Simulation summary

neodymium yttrium scandium oxide (NdYSc₂O₆) (space group R3); r2SCAN; volume 13.1 Å3/atom
strontium manganese oxide (Sr₂MnO₃) (space group Pnma); r2SCAN; volume 15.2 Å3/atom
NiScAlS4 (space group P2/c); HSE06+D3; theoretical Eg 2.01 eV
LiBaMgSbTe (space group Pnma); HSE06+D3; theoretical direct gap Eg^dir 1.43 eV; density 4.91 g/cc; energy relative to competing phases 26 meV per atom